Computed values

BaAgSb (P63/mmc)
functional: r2SCAN and r2SCAN+rVV10
max. polar LO freq.: 159 cm⁻¹

Sr3Al2N4 (Pnna)
functional: DFT-r2SCAN
max. polar LO freq.: 758 cm⁻¹

Ga2SbP (I-42d)
functional: DFT-r2SCAN
max. polar LO freq.: 368 cm⁻¹

KNaReH9 (Pnma)
functional: DFT-r2SCAN
max. polar LO freq.: 2095 cm⁻¹

ZnMnO(AsO4) (Pnma)
functional: r2SCAN+U and HSE06
max. polar LO freq.: 946 cm⁻¹

Ba2Y2O5 (C2/m)
functional: DFT-r2SCAN
max. polar LO freq.: 562 cm⁻¹

SnV3O8 (Cm)
functional: r2SCAN+U and HSE06
max. polar LO freq.: 1025 cm⁻¹

LiTl3Mo2O8 (P6_3mc)
functional: DFT-r2SCAN
max. polar LO freq.: 979 cm⁻¹

CaCoSnO4 (Imma)
functional: r2SCAN+U and HSE06
max. polar LO freq.: 673 cm⁻¹

LiGeTaO5 (P2_1/c)
functional: DFT-r2SCAN
max. polar LO freq.: 971 cm⁻¹

Bi2MgPtO6 (P2_1/c)
functional: DFT-r2SCAN
max. polar LO freq.: 628 cm⁻¹

SmSI (R-3m)
functional: r2SCAN and r2SCAN+rVV10
max. polar LO freq.: 311 cm⁻¹

Ba3DyRu2O9 (P6_3/mmc)
functional: r2SCAN and HSE06
max. polar LO freq.: 737 cm⁻¹

YAsO3 (R3m)
functional: DFT-r2SCAN
max. polar LO freq.: 749 cm⁻¹

Cu2GaAlTe4 (I-42m)
functional: r2SCAN and r2SCAN+rVV10
max. polar LO freq.: 333 cm⁻¹

K3BiAs6Se12 (P-3)
functional: r2SCAN and r2SCAN+rVV10
max. polar LO freq.: 286 cm⁻¹

Gd3ONSe2 (C2/m)
functional: r2SCAN and HSE06
max. polar LO freq.: 649 cm⁻¹

Co2GeO4 (R-3m)
functional: r2SCAN+U and PBEsol+U
max. polar LO freq.: 743 cm⁻¹

Hf3O3N2 (Cm)
functional: DFT-r2SCAN
max. polar LO freq.: 865 cm⁻¹

Dy3CuGeS7 (P6_3)
functional: DFT-r2SCAN
max. polar LO freq.: 438 cm⁻¹

cubic PrAlO3
functional: DFT-r2SCAN
max. polar LO freq.: 766 cm⁻¹

Sr2Si5N8 (Pmn21)
functional: DFT-r2SCAN
max. polar LO freq.: 1182 cm⁻¹

MgNiO2 (I4_1/amd)
functional: r2SCAN+U and HSE06
max. polar LO freq.: 666 cm⁻¹

Ba2CuIrO6 (I4/m)
functional: r2SCAN and HSE06
max. polar LO freq.: 709 cm⁻¹

C24H20BRb (I-42m)
functional: r2SCAN and r2SCAN+rVV10
max. polar LO freq.: 3168 cm⁻¹

C8H10K2N2Zn (C2/c)
functional: r2SCAN and r2SCAN+rVV10
max. polar LO freq.: 3531 cm⁻¹

CaPS4 (P-1)
functional: r2SCAN and r2SCAN+rVV10
max. polar LO freq.: 651 cm⁻¹

Cs3In2Br9 (P6_3/mmc)
functional: r2SCAN and r2SCAN+rVV10
max. polar LO freq.: 223 cm⁻¹

Mg2In3TiS8 (R-3m)
functional: r2SCAN and HSE06
max. polar LO freq.: 392 cm⁻¹

BiAlO3 (R3m)
functional: DFT-r2SCAN
max. polar LO freq.: 694 cm⁻¹

V2SiO5 (Fddd)
functional: PBEsol+U
max. polar LO freq.: 1027 cm⁻¹

AgAuF6 (R-3)
functional: DFT-r2SCAN
max. polar LO freq.: 590 cm⁻¹